Computed values

According to r2SCAN+rVV10, the (11-20) surface of C1 Ge2 Si1 (P3m1, trigonal) (7.1 Å slab) (remark: doubtful: it includes the strain energy of another functional's geometry) has an E_surf of 0.92 J m-2.
At the GGA-PBEsol level, Al5 B1 N6 (R3, rhombohedral) shows an a of 5.246 angstrom and a c-axis length of 14.54 angstrom.